Simulation summary

Compound, Space group, System, Theory, Remark, Result
trirutile Ta2VO6, -, "(100) biaxial strain, ε = -1%", mBEEF, not the ground state, largest atomic spin magnetic moment 2.509 Bohr magnetons; strain energy 2.550 meV per atom; average in-plane stress (σxx + σyy)/2 (tensile > 0) -2.987 GPa
orthorhombic ordered Hf0.75Zr0.25O2, Amm2, "(001) biaxial strain, ε = +1%", evGW0@r2SCAN, -, calculated minimum direct band gap 6.287 eV
tetragonal MnIrCoAl, P4/nmm, under uniaxial strain of +1.6% in the [001] direction, GGA-PBEsol, -, magnetic moment 1.05 μB per atom
cubic ordered Mg0.25Cd0.75Te, Pm-3m, -, rMS-RPBEl, -, "near-Fermi-level density of states (DOS, window half-width ≈ 0.2 eV) 0.455 states/eV per atom"
C6H12N4O8Sn, P-1, -, HSE06+D3(BJ), -, calculated energy band gap 4.10 eV
Mg2SeS, Pmc21, -, AM05, -, volume per atom 24.5 Å³ per atom
SrCaPt2O6, C2/m, -, SevenNet-0 (machine-learned potential), -, bulk elastic modulus 139 GPa
cubic Cs2LiNF6, Fm-3m, -, WC, doubtful, hole eff. mass (directional harmonic avg.) 5.334 m_e
CdI2-type HfS2, -, under uniaxial strain of +2% in the [0001] direction, CHGNet 0.3.0+D3(BJ) (machine-learned potential), -, volume per atom 22.1 Å³ per atom
tetragonal SrAg2CuF8, I-4, -, MS1, -, "near-Fermi-level density of states (DOS, window half-width ≈ 0.4 eV) 0.286 states/eV per atom; DOS spin polarization near EF 37.17 %; largest atomic spin magnetic moment 0.720 Bohr magnetons"
D022 Pd3In, -, under uniaxial strain of +3% in the [100] direction, PET-OMat-S (machine-learned potential), -, volume per atom 16.6 Å³ per atom
rhombohedral Re3ZrS4Te4, R3m, -, MS0, -, "near-Fermi-level density of states (DOS, window half-width ≈ 0.4 eV) 0.406 states/eV per atom"